First-principles data

The (0001) surface of Zr2Au2N in R-3m was studied in r²SCAN, where its adsorption energy of intact H2O (r²SCAN) equals -0.30 eV. The (110) surface plane of MgCa3Li6P2N8 in Pm, No. 6 was studied in r²SCAN (remark: may be polar), where its surface energy σ equals 1.09 J/m^2.